crystal; system; method; remark; result
wet-etch step in which aqueous OH⁻ cleaves Si(OH)3-F at the Si-F bond; explicit solvation by 3 further H2O, 1 mol dm⁻³ etchant, by an associative mechanism; PBE0-D3(BJ)/SMD//B3LYP-D4; "this method missed its lab check; the change with temperature is unreliable"; log₁₀(k_TST/s⁻¹) per bond (80 °C, [etchant] = 1 M) 5.1
aqueous-phase Si–Ge bond scission by HF + H3O⁺ in the SiGe model cluster SiH2(GeH3)-GeH3; 3 extra explicit H2O, [preassociated etchant] = 1 M, direct route, no adduct; PBE0-D3(BJ)/SMD//B3LYP-D4; "this method missed its lab check; the change with temperature is unreliable; ωB97M-V's barriers for Ge and SiGe are far above those from measured etch rates"; log10 of the Eyring rate constant per bond (s⁻¹) at 80 °C and 1 M preassociated etchant -7.8
Si–N bond cleavage in Si(OH)3-NHCH3 (a cluster model of SiCN) by OH⁻ in aqueous solution; explicit solvation by 3 further H2O, 1 mol dm⁻³ etchant, by an associative mechanism; r2SCAN-D4/SMD//B3LYP-D4; "this method missed its lab check; the change with temperature is unreliable; ωB97M-V's Si-N barriers are far below those from measured etch rates"; log₁₀(k_TST/s⁻¹) per bond (80 °C, [etchant] = 1 M) 5.2
GeH(GeH3)2–OH + HCl reaction in water (Ge–O cleavage, cluster model of Ge); associative mechanism, 3 additional explicit waters, preformed etchant complex at 1 mol/L; PBE0-D3(BJ)/SMD//B3LYP-D4; "this method missed its lab check; the change with temperature is unreliable"; log10 of the Eyring rate constant per bond (s⁻¹) at 80 °C and 1 M preassociated etchant 8.2